Simulation summary

Within r²SCAN+rVV10, a surface O atom (bonded to H and Si, and to Hf of the adsorbate; level with the adsorbate-free surface's top heavy atom) beside the adsorbed product of the step O-HfCl3* + iPrOH → O-HfCl2(OiPr)* + HCl (earlier: HfCl4 binds at O-H and loses Cl as HCl) on α-cristobalite SiO2(101) with 4.9 single silanols per nm² (coverage 0.61 per nm²) (remark: the product may have lower forms) is found to have an O–H bond length of 0.97 Å, an O–Si bond length of 1.67 Å and an O–Hf(ads) bond length of 2.41 Å.